Mo(110)/PtCoO2(01−12) interface by r2SCAN+rVV10 (remark: this method failed its lab check) → work of separation 3.87 J m⁻², work of adhesion (limited to the metal's work of cohesion) 3.87 J m⁻², Young's contact angle 81 degrees
Si(111)–Ti5Si3 interface, with segregated Ge by r2SCAN with HSE06 band edges (remark: this method failed its lab check) → electron barrier height 0.34 eV, hole barrier height 0.78 eV
Ta5Ge3(110) (I4/mcm) on a MgPdF6(01-12) (R-3) substrate by r2SCAN+rVV10 → shortest nearest-neighbour distance across the interface 1.94 Å, interface dipole -3.42 eV
ScB2(10-11) (P6/mmm)/GdGaO3(001) (Pnma) interface by r2SCAN+rVV10 with HSE06 band edges (remark: this method failed a lab check: a barrier's change between two metals on one substrate; 4f levels left out) → electron barrier height 1.80 eV, hole barrier height 4.02 eV
In(101) on ZrSiO4(100) (zircon structure) by r2SCAN+rVV10 → film–substrate separation 2.29 Å
Pd(111)/LaScO3(001) interface by r2SCAN+rVV10 → film–substrate separation 1.84 Å
Al2O3(100) (C2/m) on an InGa3N4(010) (Cm) [wurtzite (11-20)] substrate by r2SCAN+rVV10 → work of separation 0.78 J m⁻², shortest nearest-neighbour distance across the interface 2.03 Å, interface dipole 0.38 eV
Zn(0001)/diamond-type C(001) interface by r2SCAN+rVV10 → film–substrate separation 2.01 Å
Si2N2O(110) (Cmc2_1) on a Mo(100) (Im-3m) substrate by r2SCAN+rVV10 (remark: this method missed its lab check) → out-of-plane static permittivity of the film's bulk crystal 5.92, high-frequency relative permittivity ε_∞ of the film's bulk crystal along the interface normal 3.20
Si1−xGex (x = 0.375)/Si1−xSnx (x = 0.03125) on Ge(001) by HSE06 + SOC → band offset CBM(second layer) − CBM(first layer) -0.237 eV, band offset VBM(first layer) − VBM(second layer) 0.135 eV, theoretical band gap E_g of the first layer 0.602 eV, theoretical band gap E_g of the second layer 0.500 eV
GaTe on ZrS3 by r2SCAN+rVV10 → areal binding energy 14.29 meV/Å², interfacial distance 3.632 Å, interface dipole -0.079 eV
GaS/SbI3 bilayer by r2SCAN+rVV10 with HSE06 band edges → band offset CBM(top layer) − CBM(bottom layer) 0.510 eV
Pca21 ZrO2(100) on Fm-3m Ni(100) by r2SCAN+rVV10 (remark: this method missed its lab check) → out-of-plane high-frequency dielectric constant of the film 4.90
Cmcm Pd3Te2(110) on P-6m2 TaN(11-20) by r2SCAN+rVV10 → work of separation 2.97 J m⁻², shortest nearest-neighbour distance across the interface 2.09 Å, ΔΦ (film relative to the substrate) 0.26 eV
Ag4SiO4(110) (P4_2/n) on an Ag2SiO3(010) (P2_12_12_1) substrate by r2SCAN+rVV10 → work of separation 1.22 J m⁻², shortest nearest-neighbour distance across the interface 2.15 Å, interface dipole -1.21 eV
interstitial oxygen segregated at the TiSi(010)/Si(110) interface, impurity sheet density 1.59×10¹⁴ cm⁻² by r2SCAN (remark: a nearly equal site gives another shift; the contact is strongly strained; an idealized interface; this method failed its lab check) → ΔE_seg (bulk Si → interface) -0.38 eV, energy to transfer the dopant from the TiSi interior to the interface -1.69 eV, dopant energy difference (TiSi interior minus Si interior) 1.31 eV
TaO2(110) (P4_2/mnm)/Sr2ZnN2(001) (I4/mmm) interface by r2SCAN+rVV10 with HSE06 band edges (remark: this method failed a lab check: a barrier's change between two metals on one substrate) → electron barrier height 1.25 eV, hole barrier height 0.37 eV
Bi2GeO5(100) (Cmc2_1) on a BiGaO3(001) (Pcca) substrate by r2SCAN+rVV10 → work of separation 1.51 J m⁻², shortest nearest-neighbour distance across the interface 1.90 Å, interface dipole -0.43 eV
CuAlTe2(110) (I-42d)/CdSnP2(110) (I-42d) interface, fit 3 by r2SCAN+rVV10 with dielectric-dependent hybrid r2SCAN band edges (remark: this method missed its lab check) → band offset VBM(film) − VBM(substrate) 0.26 eV, band offset CBM(film) − CBM(substrate) 1.21 eV
TiAl(101) (P4/mmm) on a Ru(0001) (P6_3/mmc) substrate by r2SCAN+rVV10 → work of separation 5.02 J m⁻², shortest nearest-neighbour distance across the interface 2.36 Å, ΔΦ (film relative to the substrate) -0.72 eV
AlN(0001)–Nb2AlC interface by r2SCAN with HSE06 band edges (remark: this method failed its lab check) → electron barrier height 2.03 eV, hole barrier height 3.58 eV
Pt2Si on Si(110), with segregated Mg by r2SCAN with HSE06 band edges (remark: this method failed its lab check) → electron barrier height 0.76 eV, hole barrier height 0.36 eV
Al3Sb in contact with amorphous HfSiO4 by r2SCAN (remark: a learned potential made the glass) → metal work function after separation from the dielectric 4.315 eV, work per unit area to separate the interface without relaxation 1.126 J m⁻²
ScPd3(100) (Pm-3m) on a CuSe2(101) (Pnnm) substrate by r2SCAN+rVV10 → work of separation 2.50 J m⁻², shortest nearest-neighbour distance across the interface 2.42 Å, ΔΦ (film relative to the substrate) -1.06 eV